Calculated properties

## intermetallic NbAu4Ag in P4/mmm
r²SCAN-L results
remark: doubtful: it includes the strain energy of another functional's geometry
formation energy: -0.08 eV/atom

## La4Ni5PtMn2Si8 in I-42m
GGA-PBEsol results
magnetic moment: 0.24 μB/atom

## BeZnSeTe in Pmm2, neutral Be-on-Te antisite (Be_Te), vs. pure elements, 32 atoms/cell
DFT-LDA results
remark: doubtful: it includes the strain energy of another functional's geometry
formation energy: 4.48 eV

## intermetallic Zr3PdZn2 in P4/mmm, neutral Zr-on-Zn antisite (Zr_Zn), 24-site supercell
r²SCAN results
mean outward shift of the defect site's first shell of neighbours: 0.047 Å
largest shift of a host atom: 0.152 Å

## Rb4ZnCdPbSn in Cm
DFT-LDA results
remark: doubtful: the gap is so narrow that the bands may be inverted
electron effective mass: 0.30 m_e

## Sc4CP2(010) slab in Pbam, 10.3 Å thick layer
vdW-DF3-opt2 results
remark: doubtful: it includes the strain energy of another functional's geometry
surface energy: 1.82 J/m2

## HfTiNiSi2 (hafnium titanium nickel silicide) in I-4m2, (100) slab, 7.6 Å thick layer
HSE results
work function: 4.08 eV

## SrMoWS6 in C2
PBEsol+DMFT results
largest lasting moment of a d shell in the paramagnet: 0.064 μB
largest instantaneous moment of a d shell: 1.711 μB

## BaCo2Si2 (barium cobalt silicide), slab model of the (101) surface, ca. 11 Å thick, in the ordered crystal's own setting, outermost Si sites occupied by Pb
GGA-PBEsol results
work function: 4.02 eV

## Y4ScSb5 in I4/m, (100) surface, 4.8 Å film
r²SCAN results
mean distance to the nearest neighbour: 2.927 Å
distance between the film's outermost nuclei: 4.811 Å
shortest distance between two atoms: 2.787 Å

## intermetallic Rh3NiGa2 in P4/mmm, Ge on the Ga site (Ge_Ga), site fraction 1/8
rev-vdW-DF2 results
density of states within about 0.4 eV of the Fermi level: 0.838 states/eV per atom
spin polarisation near the Fermi level: -36.62 %
net spin moment of the cell: 5.348 μB
largest spin moment on one atom: 0.750 μB

## intermetallic ZrAg2In(110) slab in P4mm, 6.8 Å thick layer
GGA-PBEsol results
work function: 4.19 eV

## Ti2Pd2In in P4/mbm
PET-MAD-S 1.6 (machine-learned potential) results
shear modulus (Hill average): 51.04 GPa
Young's modulus (Hill average): 136.0 GPa
elastic constant C11: 200.5 GPa
elastic constant C12: 107.4 GPa
elastic constant C13: 107.1 GPa
elastic constant C33: 174.6 GPa

## VMn5Ga4 in P4/mmm
PET-OMat-S (machine-learned potential) results
formation energy: -0.14 eV/atom

## MnPt2O6 (manganese platinum oxide) in P-31m
TASK results
remark: doubtful
electron effective mass: 1.14 m_e

## NpP (neptunium phosphide) in Pm-3m
GGA-PBEsol results
bulk modulus: 116 GPa